* hydrogen-covered silicon (001)-2×1 surface with a single carbon atom in the nearest like top-layer site without a bond to the reaction site, reaction H* + H* → H2(g) (recombinative desorption) at the two atoms of one dimer (Si-H and Si-H), 2.36 nm² cell: transition-state theory on HSE06-D3(BJ)//r2SCAN+rVV10 with a CCSD(T) cluster correction (remark: r2SCAN+rVV10 missed its lab check on barriers) decadic logarithm of the kinetic constant for passing over the barrier, k in s⁻¹, at 400 °C -7.4, decadic logarithm of the kinetic constant for passing over the barrier, k in s⁻¹, at 600 °C -2.6, decadic logarithm of the kinetic constant for passing over the barrier, k in s⁻¹, at 800 °C 0.4, decadic logarithm of the kinetic constant for passing over the barrier, k in s⁻¹, at 1000 °C 2.5
* HCOOH/Ir(111): rev-vdW-DF2 (remark: this method missed its lab check on binding energies) harmonic ΔG_ads at 200 °C, 10 Pa 0.48 eV, harmonic ΔG_ads at 300 °C, 10 Pa 0.73 eV, harmonic ΔG_ads at 400 °C, 10 Pa 0.97 eV
* initially bare anatase TiO2(101), after replacing 7.8 O per nm² by 2 Cl each, reaction O(surface) + 2 HCl(g) → 2 Cl(surface) + H2O(g), 1.16 nm² cell: HSE06//r2SCAN+rVV10 (remark: not checked against measurements; a rebuilt layer, which a real surface needn't reach) cumulative average reaction energy up to this coverage, starting from zero -0.29 eV, mean reaction energy between 5.2 nm⁻² and this coverage -0.16 eV
* Sn(NMe2)4 adsorbed on α-quartz SiO2(0001) with 9.7 geminal silanols per nm², coverage 0.70 per nm², reacted: SnC8H26N4 (with H2 from the surface, on O): rev-vdW-DF2//r2SCAN+rVV10 (remark: the same calculation in r2SCAN+rVV10 missed its lab check; other products may be lower) E_ads for reactive adsorption from the gas phase (negative if exothermic) -1.67 eV
* fluorinated MgO(111), with 13.1 bridging F per nm², after replacing 1.1 O per nm² by 2 F each, 0.92 nm² cell: r2SCAN+rVV10 (remark: a rebuilt layer, which a real surface needn't reach) average Bader charge, before surface modification, on surface Mg atoms that receive 1 added F 1.75 e, mean Bader charge of surface Mg bonded to 1 added F, after modification 1.76 e, bond distance before modification, averaged over the intact back bonds to the F and O neighbors of surface Mg that goes on to bind 1 added F 2.066 Å, mean bond length of the unbroken Mg–F and Mg–O backbonds after surface modification (surface Mg bound to 1 of the added F atoms) 2.044 Å
* I atom loss from gaseous InFI2 to form InFI: ωB97M-V//ωB97X-D3(BJ) (remark: not checked against measurements) bond cleavage energy at 0 K 2.50 eV
* monoclinic ZrO2 [P21/c], Cl on O's site next to interstitial O, in its lowest form at each charge: HSE (remark: not checked against measurements) lowest principal elastic dipole moment at charge +1 and EF = Ev (positive sign: defect expands the lattice) 3.3 eV, intermediate principal value of the force dipole tensor (elastic dipole, positive for dilation of the crystal) in the +1 charge state, EF at the valence band top 8.8 eV, largest principal value of the elastic dipole tensor in charge state +1 with the Fermi level at the VBM (positive for lattice expansion) 23.0 eV
* reaction of adsorbed CoCl with adsorbed H to give adsorbed Co and adsorbed HCl on the Si-terminated (111) surface of CoSi2: rev-vdW-DF2 TS Co···Cl distance (bond cleavage) 3.94 Å, Cl–H distance in the transition state, forming bond 1.53 Å, modulus of the imaginary harmonic frequency of the transition structure on a rigid slab 661 cm-1, net atomic Bader charges summed over the adsorbate in the transition state -0.57 e, ZPE difference between transition state and initial state -0.11 eV
* Ru(0001), with a quarter layer of O in hcp hollows (2×2), Si atom (in C3H9Si; bonded to 3 C, and to O of the surface) of reacted SiHMe3 (split into C3H9Si (on O) and H (on Ru)), coverage 0.99 per nm²: PBEsol ΔSCF on r2SCAN+rVV10 geometries (remark: its lab check passed, but had no case like this; other products may be lower) Si 2p3/2 core-level binding energy relative to EF (calibrated against one experimental peak) 100.75 eV
* scandium trialuminide (Al3Sc) [Pm-3m], randomly distributed O interstitials, 5.8 per 100 lattice sites: GGA-PBEsol typical O–O NN distance 3.74 Å, typical dNN(O→Sc) 2.12 Å, typical dNN(O→Al) 1.83 Å, typical Sc–Sc NN distance 4.02 Å, typical dNN(Sc→Al) 2.84 Å, typical Al–Al NN distance 2.84 Å
* β-Ga2O3:Mo (C2/m) with [Mo] = 1.6×10²¹ cm⁻³ (4.17% of the Ga sites), periodic array of neutral dopants, site beside 6 O, at the undoped r2SCAN lattice, no spin-orbit coupling: HSE06 on r2SCAN geometries (remark: not checked against measurements) conduction electron group velocity as a fraction of the undoped band's at the filling level for one electron per dopant atom, corrected for folding by the dopant superlattice 0.98, spectral weight retained by the unfolded CB at the energy that one electron per dopant would fill it to 97 %, proportion of conduction-band wavefunction weight on Mo sites at EF assuming one electron per dopant 0.6 %, contribution of the replaced host atom to the conduction band before doping, at the Fermi level for one electron per dopant 2.1 %
* gaseous SI: PBE0-D3(BJ) (remark: spin-orbit coupling is treated only roughly) S-I bond distance, center to ligand 2.298 Å, IAO charge on the central S -0.20 e, QTAIM charge on the central S -0.20 e
* zinc blende GeSi, Hf_Ge center, in the growth that favours it most, with chemical potentials relative to the elements of -1.72 eV for Hf and 0 eV for Ge: r2SCAN with HSE06 band edges (remark: the defect may not keep this charge in a larger cell; not checked against measurements) defect formation energy ΔHD,q (q = +1, EF = EV) 4.71 eV
* 0°-aligned MoSe2 homobilayer with a lateral offset midway between those of AbA BcB and AbA CaC stacking, under a vertical pressure of 8 GPa, sites lettered from the bottom, anions in capitals: DFT-LDA (remark: not checked against measurements) stacking energy (enthalpy) relative to AbA BcB 74.95 meV per unit cell, interlayer distance between facing atomic planes 2.684 Å
* C-type yttrium oxide, Zn_Y center, on the 24d site with 6 O neighbours at a mean 2.28 Å: DD-RSH-CAM nearest-neighbour Zn–O distance, charge state -1 2.07 Å, Zn displacement from the ideal lattice site, charge state -1 0.18 Å, nearest-neighbour Zn–O distance, charge state -3 2.04 Å, Zn displacement from the ideal lattice site, charge state -3 1.27 Å
* amorphous oxide of In and Ga in the atomic ratio 1:2, Ga atom (bonded to 6 O; 3.81 Å from the defect) at interstitial H (charge +1; as a hydroxyl; nearest metals Ga at 2.5 Å, Ga at 2.5 Å, Ga at 2.7 Å, Ga at 3.3 Å and Ga at 3.5 Å): LAK on r2SCAN geometries (remark: such values missed their lab check; a learned potential made the glass) nuclear quadrupole coupling constant C_Q of ⁷¹Ga -25.7 MHz
* one tin atom on a suspended hexagonal BN single layer containing a double vacancy, where it lands, in a periodic sheet of 70 atoms: HSE06+rVV10 on r2SCAN+rVV10 geometries highest occupied level relative to vacuum on the atom side -5.94 eV, bottom empty electronic level, measured from the vacuum level on the side where the atom sits -2.34 eV
* gas-phase reaction HfCp2Cl2 + HOSiH2OSiH2OH → Hf(OSiH2OSiH2OH)CpCl2 + CpH, second reactant: a molecular model of a pair of neighbouring silanols; surface modeled: silica: transition-state theory with Eckart tunneling on ωB97M-V//ωB97X-D3(BJ) (remark: not checked against measurements; a proton relay through the neighboring OH wasn't searched, and can be far lower) high-pressure-limit log₁₀(reaction efficiency per collision) at 100 °C -13.0, high-pressure-limit log₁₀(reaction efficiency per collision) at 200 °C -11.9, high-pressure-limit log₁₀(reaction efficiency per collision) at 300 °C -11.2, high-pressure-limit log₁₀(reaction efficiency per collision) at 400 °C -10.6
* β-Si3N4(0001) with 6.0 NH2 and 6.0 NH per nm², Cl atom (in C3H7Cl2Si; bonded to Si; one of 2 alike) of the adsorbed product of the step N-H* + Si(nPr)Cl3 → N-Si(nPr)Cl2* + HCl, coverage 0.67 per nm²: HSE06 ΔSCF on r2SCAN+rVV10 geometries (remark: not checked against measurements; the product may have lower forms) core-level Cl 2p3/2 binding-energy shift (relative to Cl bonded to Si in gaseous Si(nPr)Cl3) -2.18 eV
* Cu(CH3NC(CH3)NCH2) adsorbed on Al-terminated θ-CuAl2(001): rev-vdW-DF2 (remark: some starts fell apart, so it may be short-lived) internal Cu-N bond length of the adsorbate 1.91 Å
* the aqueous oxidation of the Si-Si bond of Si(SiH3)(OH)2-SiH3 (a cluster model of silicon) by H2O2 with H3O⁺, 3 further explicit waters, etchant at 1 mol/L, its parts already together, multistep oxidation: ωB97M-V/SMD//B3LYP-D4 (remark: this method missed its lab check; the change with temperature is unreliable) maximum Gibbs energy rise from the reactants or any minimum to a later transition state at 80 °C 101.3 kJ/mol, log10 of the per-bond transition state theory rate in s⁻¹ at 80 °C with 1 M preformed etchant complex -2.1
* gaseous GeCl2(thf), thf: tetrahydrofuran: PBE0-D3(BJ) permanent dipole moment 5.56 D, orbital energy of the HOMO -7.19 eV, theoretical E_gap (HOMO-LUMO) 6.30 eV, E_ZPE 319.4 kJ/mol, S°(298 K) 427 J/(mol K), harmonic wavenumber of the strongest infrared band 336 cm-1
* gas-phase reaction GaF2(OH) → GaF2 + OH: ωB97M-V//PBE0-D3(BJ) (remark: not checked against measurements) BDE at 298 K 409.0 kJ/mol, reaction free energy at 298 K and 1 bar 365 kJ/mol, reaction free energy at 500 K and 1 bar 334 kJ/mol, reaction free energy at 700 K and 1 bar 304 kJ/mol
* gas-phase reaction [TaH5]2 → 2 TaH5: PBE0-D3(BJ) (remark: not checked against measurements) dissociation enthalpy (T = 298 K) 304.2 kJ/mol, reaction entropy at a temperature of 298 K and a pressure of 1 bar 173 J/(mol K)